Computed values

We ran r²SCAN+rVV10 on an O atom (bonded to H and O, and to Al of the surface) of intact adsorbed H2O2 on clean α-Al2O3(0001) (coverage 0.73 per nm²) and found that its interatomic distance between bonded O and H atoms is 0.98 Å, its O–O bond length is 1.46 Å, its distance from adsorbate O to the bonded surface Al atom is 1.93 Å and its height along the surface normal, measured from the adsorbate-free slab's topmost heavy atom is 2.1 Å. When an O atom (in C3H8ClOSi; bonded to H and Si; donating an H bond to O) of the adsorbed product of the step O-Si(nPr)Cl2* + H2O → O-Si(nPr)Cl(OH)* + HCl (earlier: Si(nPr)Cl3 binds at O-H and loses Cl as HCl) on amorphous SiO2 with 4.1 OH groups/nm² (coverage 0.69 per nm²) is calculated with r²SCAN+rVV10 (remark: one small patch, and a learned potential made the glass; the surface is metastable, as it has a lower form; the product may have lower forms), the interatomic distance between bonded O and H atoms is 0.97 Å, the interatomic distance between bonded O and Si atoms is 1.62 Å, the H···O distance as donor D in D–H···O is 2.00 Å and the height along the surface normal, measured from the adsorbate-free slab's topmost heavy atom is 1.2 Å. We ran r²SCAN+rVV10 on a surface O atom (bonded to H and 2 Hf; 0.1 Å above the adsorbate-free surface's top heavy atom) beside reacted HBr (split into Br (on Hf) and H (on O)) on clean monoclinic HfO2(-111) surface (coverage 0.76 per nm²) (remark: other products may be lower) and found that its interatomic distance between bonded O and H atoms is 0.97 Å, its shortest O–Hf bond length is 2.15 Å and its O-Hf bond length (max) is 2.17 Å. When a surface O atom (bonded to H and Si, and to Hf of the adsorbate; donating an H bond to O; level with the adsorbate-free surface's top heavy atom; one of 3 alike) beside intact adsorbed HfI4 on 4H-SiC(0001) with each outermost Si capped by one OH (coverage 1.02 per nm²) is calculated with r²SCAN+rVV10 (remark: an idealized termination), the interatomic distance between bonded O and H atoms is 0.98 Å, the interatomic distance between bonded O and Si atoms is 1.70 Å, the O–Hf bond length to the adsorbate is 2.30 Å and the H···O distance as donor D in D–H···O is 2.19 Å.